Simulation summary

Sc3As (I-4, No. 82)
functional: r2SCAN
formation energy: -0.80 eV atom⁻¹

Zn4PtRhSi2 (P-6m2, No. 187)
functional: r2SCAN
density of states at the Fermi level: 0.15 per eV per atom

BaZnSe2O6 (P2_1/c, No. 14)
functional: r2SCAN
average Ba Bader charge: 1.70 e
average Zn Bader charge: 1.36 e
average Se Bader charge: 2.03 e
average O Bader charge: -1.19 e

Sc3Tl2KF12 (R-3m, No. 166)
functional: r2SCAN shifted to the HSE06 gap + spin-orbit coupling
zero-frequency electronic refractive index: 1.56
optical dielectric constant: 2.45
refractive index at 589 nm: 1.58
birefringence Δn at long wavelengths: 0.048
Δn(589 nm): 0.051
Abbe number Vd: 47